Computed values

Calculations on Nb₂Ni₂Al in Cmmm with DFT (r2SCAN) yield an ε2 at 0.5 eV excluding the intraband (Drude) term of 51, an ε2 at 0.75 eV excluding the intraband (Drude) term of 41, an ε2 at 1 eV excluding the intraband (Drude) term of 37, an ε2 at 1.25 eV excluding the intraband (Drude) term of 33, an ε2 at 1.5 eV excluding the intraband (Drude) term of 28 and an ε2 at 2 eV excluding the intraband (Drude) term of 27.
Calculations on WRh5Pt6 in Immm with DFT (r2SCAN) yield an ε2 at 3 eV excluding the intraband (Drude) term of 17 and an ε2 at 5 eV excluding the intraband (Drude) term of 5.6.
Calculations on La₅SbS₄ in Immm with r2SCAN+rVV10 yield an ε2 at 0.5 eV excluding the intraband (Drude) term of 35, an ε2 at 0.75 eV excluding the intraband (Drude) term of 10, an ε2 at 1 eV excluding the intraband (Drude) term of 4.7, an ε2 at 1.25 eV excluding the intraband (Drude) term of 2.8, an ε2 at 1.5 eV excluding the intraband (Drude) term of 2.1 and an ε2 at 2 eV excluding the intraband (Drude) term of 2.8.
With DFT (r2SCAN), we obtain for CaPt₃Si in I4mm an ε2 at 3 eV excluding the intraband (Drude) term of 12 and an ε2 at 5 eV excluding the intraband (Drude) term of 5.5.
With DFT (r2SCAN), we obtain for AgIr2S4 in Fd-3m an ε2 at 0.5 eV excluding the intraband (Drude) term of 29, an ε2 at 0.75 eV excluding the intraband (Drude) term of 5.5, an ε2 at 1 eV excluding the intraband (Drude) term of 2.5, an ε2 at 1.25 eV excluding the intraband (Drude) term of 2.1, an ε2 at 1.5 eV excluding the intraband (Drude) term of 7.2 and an ε2 at 2 eV excluding the intraband (Drude) term of 3.5.
With DFT (r2SCAN), we obtain for AcNiSn₂ in Cmcm an ε2 at 0.5 eV excluding the intraband (Drude) term of 37, an ε2 at 0.75 eV excluding the intraband (Drude) term of 23, an ε2 at 1 eV excluding the intraband (Drude) term of 20, an ε2 at 1.25 eV excluding the intraband (Drude) term of 20, an ε2 at 1.5 eV excluding the intraband (Drude) term of 20 and an ε2 at 2 eV excluding the intraband (Drude) term of 17.
Calculations on 1T-hafnium ditelluride with r2SCAN+rVV10 yield an ε2 at 3 eV excluding the intraband (Drude) term of 4.4 and an ε2 at 5 eV excluding the intraband (Drude) term of 8.6.
With r2SCAN+rVV10, we obtain for La₃AuN in Cmcm an ε2 at 0.5 eV excluding the intraband (Drude) term of 54, an ε2 at 0.75 eV excluding the intraband (Drude) term of 41, an ε2 at 1 eV excluding the intraband (Drude) term of 32, an ε2 at 1.25 eV excluding the intraband (Drude) term of 21, an ε2 at 1.5 eV excluding the intraband (Drude) term of 15 and an ε2 at 2 eV excluding the intraband (Drude) term of 11.
With DFT (r2SCAN), we obtain for Mg₈Pt₂Ag in C2/m an ε2 at 3 eV excluding the intraband (Drude) term of 4.3 and an ε2 at 5 eV excluding the intraband (Drude) term of 2.6.
With r2SCAN+rVV10, we obtain for Ba₂Pd in P6₃mc an ε2 at 0.5 eV excluding the intraband (Drude) term of 36, an ε2 at 0.75 eV excluding the intraband (Drude) term of 25, an ε2 at 1 eV excluding the intraband (Drude) term of 23, an ε2 at 1.25 eV excluding the intraband (Drude) term of 17, an ε2 at 1.5 eV excluding the intraband (Drude) term of 10 and an ε2 at 2 eV excluding the intraband (Drude) term of 10.
Calculations on LaZr₂Ga₂ in I4/mmm with DFT (r2SCAN) yield an ε2 at 0.5 eV excluding the intraband (Drude) term of 36, an ε2 at 0.75 eV excluding the intraband (Drude) term of 29, an ε2 at 1 eV excluding the intraband (Drude) term of 28, an ε2 at 1.25 eV excluding the intraband (Drude) term of 18, an ε2 at 1.5 eV excluding the intraband (Drude) term of 13 and an ε2 at 2 eV excluding the intraband (Drude) term of 13.
With DFT (r2SCAN), we obtain for Pd₈PTe₂ in C2/m an ε2 at 3 eV excluding the intraband (Drude) term of 12 and an ε2 at 5 eV excluding the intraband (Drude) term of 6.2.
With DFT (r2SCAN), we obtain for Ba₄Sc₃UO₁₂ in Im-3m an ε2 at 0.5 eV excluding the intraband (Drude) term of 2.9, an ε2 at 0.75 eV excluding the intraband (Drude) term of 5.1, an ε2 at 1 eV excluding the intraband (Drude) term of 1.2, an ε2 at 1.25 eV excluding the intraband (Drude) term of 0.68, an ε2 at 1.5 eV excluding the intraband (Drude) term of 1.0 and an ε2 at 2 eV excluding the intraband (Drude) term of 0.40.
With DFT (r2SCAN), we obtain for MgTiCo₂ in P4/mmm an ε2 at 3 eV excluding the intraband (Drude) term of 17 and an ε2 at 5 eV excluding the intraband (Drude) term of 8.6.
With r2SCAN+rVV10, we obtain for KRh2Se4 in P2/m an ε2 at 0.5 eV excluding the intraband (Drude) term of 2.1, an ε2 at 0.75 eV excluding the intraband (Drude) term of 3.8, an ε2 at 1 eV excluding the intraband (Drude) term of 4.7, an ε2 at 1.25 eV excluding the intraband (Drude) term of 4.1, an ε2 at 1.5 eV excluding the intraband (Drude) term of 9.6 and an ε2 at 2 eV excluding the intraband (Drude) term of 9.8.
With DFT (r2SCAN), we obtain for FeRh₂Pt in I-4m2 an ε2 at 3 eV excluding the intraband (Drude) term of 19 and an ε2 at 5 eV excluding the intraband (Drude) term of 5.4.